First-principles data

## sigma-5 (310)[001] symmetric tilt grain boundary in fcc Ir with Ru impurity, most stable site, one solute atom per 0.94 nm²
r2SCAN results
smallest Ru-Ir spacing around the Ru solute: 2.63 Å
Ru solute charge from Bader analysis: 0.42 e
Voronoi volume of the Ru solute: 14.0 Å3

## [CoCl(H2O)5]2+ (solvent: water), octahedral, singlet
ωB97M-V/SMD//B3LYP-D4 with no outer waters results
Wiberg bond order of the Co–Cl bond: 0.60
lowest Co–O(H2O) WBI: 0.27
maximum cobalt–water bond order (Wiberg): 0.35

## zincblende boron nitride, P substituting for B (P_B), charge +2
PBEsol results
onsite force constant Φ_ii of the phosphorus atom along any direction: 54.2 eV/Å²

## thermal ALD of Al3Ta on Al-terminated Al3Ta(110) using Ta(CH3O)5 and then Al(C2H5)3, doses: 10 Pa for 2 s then 100 Pa for 10 s, with 5 s purges
a mean-field microkinetic model on r²SCAN+rVV10//rev-vdW-DF2 (worse than guessing on published processes) results
remark: this model missed its lab check; the model has no sink for the precursor's carbon, so any that stays limits growth; saturation is unsure, as dense layers rebuild the surface; growth, with solid TaC favoured; the co-reactant alone keeps depositing its own metal
net number of Al atoms deposited per unit area per cycle at 200 °C: 0.70 atoms/nm²
net number of Ta atoms deposited per unit area per cycle at 200 °C: 0.29 atoms/nm²

## Si(100)-(2×1):F with one F per dimer atom, etch step (*Ge)(*Si)(*SiF)SiF + F2(g) → (*Ge)(*SiF)SiF2 + *SiF (F2 breaking the Si-Si back bond; Ge in place of one of the site's Si neighbours), 1.18 nm² cell
r²SCAN+rVV10 results
length of the new Si-F bond in the product (shorter of two): 1.58 Å
length of the new Si-F bond in the product (longer of two): 1.63 Å

## gaseous Pd(OH)2⁺, quartet, cation of: dihydroxopalladium
ωB97X-D3(BJ) results
distance from the palladium centre to a ligand oxygen atom: 1.885 Å
angle O-Pd-O: 175 degrees

## entrance-channel complex of the gas-phase GeCl2 + H → GeCl + HCl abstraction, doublet
ωB97M-V//ωB97X-D3(BJ) results
remark: not checked against measurements
ΔH(298 K) relative to separated reactants: -138.7 kJ/mol

## N in place of O at the 180° domain wall on (11-20) in R3c LiNbO3, the Y wall, charge -1, defect at (0.25, 0.625, 0.875) of the non-polar parent's rhombohedral cell, one defect per 82 Å² of wall
r²SCAN+rVV10 results
remark: not checked against measurements; the two domains differ here, though by symmetry they shouldn't; uncorrected for its images' field, which can attract the wall
domain-wall binding energy of the defect (positive = bound): 0.186 eV
absolute difference in defect energy between the two domains: 0.033 eV